Calculated properties

crystal  symmetry  experimental value  functional  result
α-elemental tin  Fd-3m  Debye temperature = 210 K (gray, calorimetric, low-temperature limit); Sn (I41/amd): Vickers hardness = 7 kgf/mm² (microhardness), transverse speed of sound = 1670 m/s, or 1.67 km/s (298 K, rolled); Sn (tetragonal, I41/amd): Poisson's ratio = 0.33 (298 K), longitudinal speed of sound = 3293 m/s (polycrystal)  PBEsol  Voigt-Reuss-Hill Poisson ratio ν_VRH 0.280; Vickers hardness (empirical model) 3.287 GPa; longitudinal sound speed in the polycrystalline material 3.545 km s⁻¹; polycrystalline shear wave velocity 1.960 km s⁻¹; Debye temperature from elastic constants 199.2 K
InScN2  R-3m  -  r2SCAN  V/N 12.1 Å^3/atom
AlRu2Ta  P4/mmm  -  PBE  electronic DOS in a window of about ±0.2 eV centered on the Fermi energy 0.118 states/eV per atom
Li3Na5Te4  P-43m  -  PBEsol  longitudinal sound speed in the polycrystalline material 3.401 km s⁻¹; polycrystalline shear wave velocity 1.829 km s⁻¹; Debye temperature from elastic constants 198.9 K